First-principles data

HgSb2SeSCl2 (Cm)
functional: GGA-PBEsol
remark: doubtful: the cell and its end members may not have kept one structure
E_mix (ref. HgSb2Se2Cl2 and HgSb2S2Cl2, both C2/m): 1.528 meV per atom